{"compound": "Cs4CdNi3F12", "space_group": "R-3m", "system": "iron-for-nickel substitution (FeNi) (site 1 of 2), sublattice concentration 1/6", "method": "r²SCAN", "total spin magnetic moment of the cell [Bohr magnetons]": 14, "largest local spin magnetic moment μ_spin [Bohr magnetons]": 3.622}
{"compound": "In7GaP7Sb", "space_group": "Cm", "system": "neutral indium self-interstitial (In_i), 32-atom supercell, elemental reference states", "method": "GGA-PBEsol", "E_form [eV]": 2.6}
{"compound": "SrAg2Zn", "space_group": "R-3m", "system": "neutral interstitial carbon atom (C_i), 32-atom supercell, elemental reference states", "method": "HSE", "remark": "doubtful: it includes the strain energy of another functional's geometry", "E_form [eV]": 3.2}
{"compound": "Mg2CdZnO4(11-20) slab", "space_group": "P3m1", "system": "8.3-Å-thick slab", "method": "HSE", "γ_surf [J/m2]": 1.0}
{"compound": "SnSSe", "space_group": "P63mc", "system": "gallium-for-tin substitution (GaSn), sublattice concentration 1/8", "method": "r²SCAN+D3(BJ)", "lattice parameter along the a axis [Å]": 3.700, "unit cell dimension c [Å]": 12.24, "doped-site bond distance d_avg, averaged over the 6 nearest neighbours [Å]": 2.576, "ΔV/V (per-atom volumes) [%]": -1.567}
{"compound": "La2Ni3IrGe4", "space_group": "P4mm", "system": "neutral germanium-on-nickel antisite (GeNi) (5-fold site), 30-atom supercell, elemental reference states", "method": "HSE", "remark": "doubtful: it includes the strain energy of another functional's geometry", "E_form [eV]": 0.3}
{"compound": "TiPtNiZn", "space_group": "I-4m2", "system": "neutral Zn vacancy, 32-atom cell", "method": "BEEF-vdW", "remark": "doubtful: the average over energy may be far from the value at the Fermi level itself, and can even change the other way", "electronic DOS in a window of about ±0.4 eV centered on the Fermi energy [states/eV per atom]": 0.558}
{"compound": "Pd2AuZn", "space_group": "P4/mmm", "system": "copper-for-gold substitution (CuAu), sublattice concentration 1/8", "method": "r²SCAN+SOC", "electronic DOS in a window of about ±0.4 eV centered on the Fermi energy [states/eV per atom]": 0.258}
{"compound": "CaPb4S5(100) slab", "space_group": "Immm", "system": "8.3-Å-thick slab", "method": "r²SCAN", "EA [eV]": 2.7}
{"compound": "LaY5Al4(110) slab", "space_group": "P4/mmm", "system": "10.0-Å-thick slab", "method": "HSE", "calculated band-gap energy [eV]": 0.0}
{"compound": "AlB2-type NbB2", "space_group": "P6/mmm", "system": "erbium-for-niobium substitution (ErNb), sublattice concentration 1/8", "method": "GGA-PBEsol", "electronic DOS in a window of about ±0.4 eV centered on the Fermi energy [states/eV per atom]": 0.477, "spin polarization near EF [%]": -40.27, "total spin magnetic moment of the cell [Bohr magnetons]": 1.984, "largest local spin magnetic moment μ_spin [Bohr magnetons]": 2.425}
{"compound": "Cr2As", "space_group": "P4/nmm", "system": "molybdenum-for-chromium substitution (MoCr) (9-fold site), sublattice concentration 1/16", "method": "GGA-PBEsol", "remark": "doubtful", "electronic DOS in a window of about ±0.4 eV centered on the Fermi energy [states/eV per atom]": 0.884, "spin polarization near EF [%]": -17.49, "total spin magnetic moment of the cell [Bohr magnetons]": 4.866, "largest local spin magnetic moment μ_spin [Bohr magnetons]": 1.524}